DFT results

Formula  Space group  System  Theory  Remark  Result
hexagonal Al₅W  P6₃22  0.2 at.% excess Al  PBEsol + transition-state theory with r²SCAN vibrations  the same calculation in r2SCAN missed its lab check on diffusion in compounds; a lower path may exist  E_a(Al, ∥ c, 300 °C) for net transport, non-tracer 2.43 eV; log₁₀ of the c-axis Al diffusivity for net mass transport (not the tracer diffusivity) in cm²/s at 100 °C -33.4; log₁₀ of the c-axis Al diffusivity for net mass transport (not the tracer diffusivity) in cm²/s at 300 °C -22.0; log₁₀ of the c-axis Al diffusivity for net mass transport (not the tracer diffusivity) in cm²/s at 400 °C -18.8
tetragonal Al₃Ta  I4/mmm  0.2 at.% excess Al, D022 structure  r²SCAN + transition-state theory with r²SCAN vibrations  this method missed its lab check on diffusion in compounds; a lower path may exist  local Arrhenius slope −k_B ∂ln D/∂(1/T) at 300 °C for net-transport, non-tracer D of Al within the basal plane 3.34 eV; base-10 logarithm of the in-plane (basal) diffusion coefficient of Al for net transport rather than tracer motion, in cm²/s, at 100 °C -45.3; base-10 logarithm of the in-plane (basal) diffusion coefficient of Al for net transport rather than tracer motion, in cm²/s, at 300 °C -29.6; base-10 logarithm of the in-plane (basal) diffusion coefficient of Al for net transport rather than tracer motion, in cm²/s, at 400 °C -25.2; in-plane (basal) D_0 for net mass transport of Al, non-tracer 0.6 cm²/s; basal-plane activation volume ΔV* of the net-transport diffusion coefficient of Al (not the tracer coefficient) 1.25 atomic volumes
orthorhombic HfAl  Cmcm  0.2 at.% excess Al  PBEsol + transition-state theory with r²SCAN vibrations  the same calculation in r2SCAN missed its lab check on diffusion in compounds; a lower path may exist  activation energy for net-transport (not tracer) diffusion of Al along the a axis at 300 °C 2.70 eV; log10 of the mass-transport (non-tracer) diffusion coefficient of Al along the a axis in cm²/s at 100 °C -38.6; log10 of the mass-transport (non-tracer) diffusion coefficient of Al along the a axis in cm²/s at 300 °C -25.8; log10 of the mass-transport (non-tracer) diffusion coefficient of Al along the a axis in cm²/s at 400 °C -22.3
orthorhombic Cu₃Al  Pmmn  0.2 at.% excess Cu, with the a axis shorter than b  PBEsol + transition-state theory with r²SCAN vibrations  the same calculation in r2SCAN missed its lab check on diffusion in compounds; leaves out a mechanism that could be faster; a lower path may exist  E_a(Al, ∥ c, 300 °C) for net transport, non-tracer 2.59 eV; log₁₀ of the c-axis Al diffusivity for net mass transport (not the tracer diffusivity) in cm²/s at 100 °C -33.3; log₁₀ of the c-axis Al diffusivity for net mass transport (not the tracer diffusivity) in cm²/s at 300 °C -22.7; log₁₀ of the c-axis Al diffusivity for net mass transport (not the tracer diffusivity) in cm²/s at 400 °C -19.2
tetragonal Re₂Al  I4/mmm  0.2 at.% excess Al  r²SCAN + transition-state theory with r²SCAN vibrations  this method missed its lab check on diffusion in compounds; a lower path may exist  local Arrhenius slope −k_B ∂ln D/∂(1/T) at 300 °C for net-transport, non-tracer D of Al within the basal plane 3.75 eV; base-10 logarithm of the in-plane (basal) diffusion coefficient of Al for net transport rather than tracer motion, in cm²/s, at 100 °C -54.2; base-10 logarithm of the in-plane (basal) diffusion coefficient of Al for net transport rather than tracer motion, in cm²/s, at 300 °C -36.6; base-10 logarithm of the in-plane (basal) diffusion coefficient of Al for net transport rather than tracer motion, in cm²/s, at 400 °C -31.7; in-plane (basal) D_0 for net mass transport of Al, non-tracer 0.0002 cm²/s; basal-plane activation volume ΔV* of the net-transport diffusion coefficient of Al (not the tracer coefficient) 0.97 atomic volumes
orthorhombic ZrAl  Cmcm  stoichiometric crystal  PBEsol + transition-state theory with r²SCAN vibrations  the same calculation in r2SCAN missed its lab check on diffusion in compounds; a lower path may exist  activation energy for net-transport (not tracer) diffusion of Al along the a axis at 300 °C 2.90 eV; log10 of the mass-transport (non-tracer) diffusion coefficient of Al along the a axis in cm²/s at 100 °C -40.1; log10 of the mass-transport (non-tracer) diffusion coefficient of Al along the a axis in cm²/s at 300 °C -26.4; log10 of the mass-transport (non-tracer) diffusion coefficient of Al along the a axis in cm²/s at 400 °C -22.6